{"formula": "pair of neutral As and Rb atoms in vacuum", "case": "lowest electronic state found, relative to the separate atoms", "xc": "scalar-relativistic LDA", "remark": "not checked against measurements", "interaction energy at a separation of 1.3 Å [eV]": 45.00, "interaction energy at a separation of 1.4 Å [eV]": 29.91, "interaction energy at a separation of 1.5 Å [eV]": 19.81, "interaction energy at a separation of 1.6 Å [eV]": 13.05, "interaction energy at a separation of 1.8 Å [eV]": 5.502, "interaction energy at a separation of 2 Å [eV]": 2.102}
{"formula": "an isolated pair of neutral Br and Kr atoms", "case": "lowest electronic state found, relative to the separate atoms", "xc": "scalar-relativistic LDA", "remark": "not checked against measurements", "interaction energy at a separation of 0.7 Å [eV]": 631.7, "interaction energy at a separation of 0.8 Å [eV]": 385.5, "interaction energy at a separation of 0.9 Å [eV]": 249.3, "interaction energy at a separation of 1 Å [eV]": 166.6, "interaction energy at a separation of 1.1 Å [eV]": 112.3, "interaction energy at a separation of 1.2 Å [eV]": 75.87}
{"formula": "pair of neutral H and Cl atoms in vacuum", "case": "lowest electronic state found, relative to the separate atoms", "xc": "scalar-relativistic CCSD(T)", "remark": "not checked against measurements", "interaction energy at a separation of 0.25 Å [eV]": 285.2, "interaction energy at a separation of 0.3 Å [eV]": 202.2, "interaction energy at a separation of 0.35 Å [eV]": 147.8, "interaction energy at a separation of 0.4 Å [eV]": 109.3, "interaction energy at a separation of 0.45 Å [eV]": 80.82, "interaction energy at a separation of 0.5 Å [eV]": 59.44}
{"formula": "pair of neutral S and Ag atoms in vacuum", "case": "lowest electronic state found, relative to the separate atoms", "xc": "scalar-relativistic Hartree-Fock", "remark": "not checked against measurements", "interaction energy at a separation of 1.2 Å [eV]": 44.83, "interaction energy at a separation of 1.3 Å [eV]": 29.46, "interaction energy at a separation of 1.4 Å [eV]": 19.33, "interaction energy at a separation of 1.5 Å [eV]": 12.53, "interaction energy at a separation of 1.6 Å [eV]": 7.892, "interaction energy at a separation of 1.8 Å [eV]": 2.560}